Task: estimate the r2SCAN result for AlIn4ScN6 (Pm, monoclinic).
Answer: enthalpy of mixing ΔH_mix from the P2/m end members Sc5AlN6 and In5AlN6 19.61 meV/atom